Benchmark for FeO (Fm-3m)

Bulk modulus
- calculated, r2SCAN+U, Reuss's bound, as under hydrostatic pressure: 142 GPa
- calculated, LDA, Reuss's bound, as under hydrostatic pressure: 206 GPa
- calculated, r2SCAN+U, Reuss's bound at 300 K: 137 GPa
- calculated, DFT (PBEsol): 210.6 GPa
- calculated, DFT-LDA: 218 GPa
- calculated, r2SCAN+U: 159 GPa
- lab: 154 GPa (298 K, isothermal)
- lab: 149 GPa (cubic wustite, 298 K, isothermal, nonstoichiometric Fe_xO with x = 0.90-0.98, fitted with pressure derivative 3.5, hydrostatic X-ray compression)